DFT results

When monoclinic VSnS4 in P2/m, monoclinic is calculated with PBE+D3(BJ), the cell volume per atom is 19.5 A^3/atom.
When a neutral Ti vacancy defect (site 1 of 3) in orthorhombic Ti3MoSi4 in Pmmm, orthorhombic (-1.5% biaxial strain in the (010) plane of the ordered structure, 32-atom supercell) is calculated with DFT-PBEsol, the DOS near EF (about ±0.4 eV) is 0.605 states/eV per atom.
When La substituting for Zr (site 1 of 2) in ZrSiC2 in P3m1 (1 in 8) is calculated with HSE06@PBE (remark: doubtful), the computed max. energy gap near EF is 0.619 eV.
We ran DFT-PBEsol on trigonal WMoN2 in P3m1, trigonal and found that its DOS near EF (about ±0.4 eV) is 0.662 states/eV per atom.
When an orthorhombic FeSb2(001) slab in Pnnm, orthorhombic (4.7 Å thick) is calculated with DFT-PBEsol (remark: doubtful), the electron work function is 4.39 eV.
When the (010) surface of Na2SeO4 in Fddd (7.8 Å film) is calculated with DFT-PBE, the valence band maximum below the vacuum level is 6.88 eV.
We ran PBEsol+D3 on Hg on the Ga site in trigonal InGaAlAs3 in P3m1, trigonal (site fraction 1/4) and found that its computed electronic gap between occupied and empty levels is 0.000 eV.
When an ultrathin sheet of 2H-NbS2 in P63/mmc, hexagonal (4-layer slab) is calculated with PBE+D2, the electron work function is 6.10 eV.
We ran DFT-PBEsol on monoclinic SnSiO4 in Pc, monoclinic and found that its Voigt–Reuss–Hill shear modulus is 14.01 GPa, its Hill Young's modulus EH is 31.16 GPa and its Poisson's ratio from the Hill-averaged bulk and shear moduli is 0.112.
When a hexagonal PbZnSSe(10-10) slab in P63mc, hexagonal (10.2 Å thick) is calculated with HSE06@PBE, the computed VBM–CBM gap is 1.88 eV.
When O on the N site in hexagonal MoN in P63/mmc, hexagonal (O doping level: 25%) is calculated with DFT-r2SCAN, the DOS near EF (about ±0.4 eV) is 0.543 states/eV per atom.
When tetragonal Sr4Sb4Bi3P in I4mm, tetragonal is calculated with MACE-MPA-0 (machine-learned potential) (remark: doubtful: the cell and its end members may not have kept one structure), the mixing enthalpy with respect to P4/nmm SrSbP and P4/nmm SrSbBi is 28.31 meV per atom.